Calculated properties

r2SCAN run on Cl substituting for Ir at the Σ5 (310)[001] symmetric tilt grain boundary in CsCl-type IrAl, substituting for Ir 0.8 Å from the boundary plane, one solute atom per 0.85 nm² (remark: not checked against measurements) finished: ΔE_seg from a substitutional site in bulk IrAl (negative = attractive) = -2.25 eV